Simulation summary

compound & space group & case & functional & average volume per atom [Å3/atom] \\
\hline
ordered Mg$_{0.25}$Hg$_{0.25}$Zn$_{0.5}$Te & Amm2, no. 38 & (010) biaxial strain, ε = +2% & DFT-PBEsol & 31.5 \\
lithium scandium arsenide Li$_3$ScAs$_2$ & P$\bar{3}$m1, no. 164 & - & DFT-HSE06 & 15.9 \\
trifluoroiodomethane & Cmc2$_1$, no. 36 & (010) biaxial strain, ε = -0.75% & PBEsol+D3 & 18.4 \\
C$_3$Se$_8$ & P$\bar{1}$, no. 2 & - & r2SCAN+rVV10 & 23.6 \\
Pb$_7$Se$_3$Te$_4$ & R3m, no. 160 & - & DFT-r2SCAN & 32.5 \\
MoWCo4Ni2 & Cmmm & -2.4% biaxial strain in the (010) plane & MACE-MPA-0 (machine-learned potential) & 11.4 \\
Ge$_7$S$_6$Se & R$\bar{3}$, no. 148 & - & PET-MAD-S 1.6 (machine-learned potential) & 21.3 \\
intermetallic CoRuAl & P3m1, no. 156 & - & DFT-PBEsol & 12.9 \\